Simulation summary

Within r2SCAN, tetragonal SrMg₂In in P4/nmm, no. 129 is found to have a reflectance (λ = 450 nm) of 68 %, a reflectance (λ = 550 nm) of 72 %, a reflectance (λ = 633 nm) of 64 % and a reflectance (λ = 650 nm) of 64 %.
CsRbSe5 in Cm was studied in r2SCAN+rVV10, where its abs(CQ) for Rb equals 8.28 MHz and its highest NQR transition frequency for Rb equals 4.14 MHz.
Within r2SCAN+rVV10, Cs3SbSe4 in Pnma is found to have a ΔEf of -1.09 eV atom⁻¹.
NiF3 in C2 was studied in r2SCAN+U, where its volume equals 11.2 Å3/atom.
Within r2SCAN, monoclinic ZrV₂Pd₈ in C2/m, no. 12 is found to have a volume of 15.2 Å3/atom.
Within r2SCAN+rVV10, tetragonal InP in P4₂/mnm, no. 136 is found to have an indium electric field gradient (Vzz) of 5.78 ×10²¹ V/m², an EFG asymmetry parameter η at the In site of 0.12, an abs(CQ) for In of 108 MHz, a highest NQR transition frequency for In of 18.0 MHz, a phosphorus electric field gradient (Vzz) of 0.50 ×10²¹ V/m² and an EFG asymmetry parameter η at the P site of 0.45.
Within r2SCAN, monoclinic Na₃MoN₃ in Cc, no. 9 is found to have a stiffness coefficient c44 of 32.4 GPa, a stiffness coefficient c55 of 29.0 GPa, a stiffness coefficient c66 of 36.4 GPa, a stiffness coefficient c15 of -7.6 GPa, a stiffness coefficient c25 of 2.2 GPa and a stiffness coefficient c35 of 3.5 GPa.
monoclinic SrAgFe₂Cl₈ in C2/m, no. 12 was studied in r2SCAN+U+rVV10, where its strontium electric field gradient (Vzz) equals -3.81 ×10²¹ V/m², its EFG asymmetry parameter η at the Sr site equals 0.30, its abs(CQ) for Sr equals 28.1 MHz and its highest NQR transition frequency for Sr equals 4.65 MHz.
Within r2SCAN+rVV10 shifted to the HSE06 gap, trigonal In₃SeCl₇ in P3m1, no. 156 is found to have a photon energy at which the direct absorption coefficient reaches 1 μm⁻¹ of 3.77 eV, a calculated energy difference ΔE (absorption onset minus band gap) of 0.07 eV, a photon energy at which the direct absorption coefficient reaches 10 μm⁻¹ of 4.22 eV, a direct optical absorption coefficient α at λ = 589 nm of 0.00 per μm and an ideal solar cell efficiency for a 0.5 μm thick absorber with direct absorption only of 0.3 %.
monoclinic Na₂NiMnO₄ in P2/m, no. 10 was studied in r2SCAN+U, where its ΔEf equals -1.78 eV atom⁻¹.
Within r2SCAN, hexagonal Y₃Au₂Al₃ in P-62m, no. 189 is found to have an Y 4d PDOS at EF (states/eV/Y atom) of 0.75, an Au 5d PDOS at EF (states/eV/Au atom) of 0.076 and an Al 3p PDOS at EF (states/eV/Al atom) of 0.45.
hexagonal La₃Ni₂PdSn₃ in P-62m, no. 189 was studied in r2SCAN, where its abs(CQ) for Ni equals 30.1 MHz, its highest NQR transition frequency for Ni equals 15.1 MHz, its palladium electric field gradient (Vzz) equals 2.07 ×10²¹ V/m², its EFG asymmetry parameter η at the Pd site equals 0.00, its abs(CQ) for Pd equals 33.0 MHz and its highest NQR transition frequency for Pd equals 9.89 MHz.